Q: What does DFT (r2SCAN) give for tetragonal Cu4In [I4/m]?
A: The ρλ along the worst axis is 7.40 ×10⁻¹⁶ Ω m².

Q: What does r2SCAN+rVV10 give for trigonal Cl6GaHfK [P-31c]?
A: The average partial charge on potassium by Bader partitioning is 0.87 e, the average partial charge on gallium by Bader partitioning is 0.80 e, the average partial charge on hafnium by Bader partitioning is 2.50 e and the average partial charge on chlorine by Bader partitioning is -0.70 e.

Task: estimate the r2SCAN+U shifted to the HSE06 gap result for Bi2FeCrO6 [R3].
Answer: n(0) 2.49, electronic part of the relative permittivity (εel) 6.20, 589 nm refractive index 2.65, Δn(λ → ∞) 0.077, Δn(589 nm) 0.106 and direct absorption onset at α = 1 μm⁻¹ 2.77 eV

Q: What does DFT (r2SCAN) give for monoclinic LiNaO3Ru [C2/m]?
A: The average partial charge on sodium by Bader partitioning is 0.87 e, the average partial charge on lithium by Bader partitioning is 0.91 e, the average partial charge on ruthenium by Bader partitioning is 1.78 e and the average partial charge on oxygen by Bader partitioning is -1.18 e.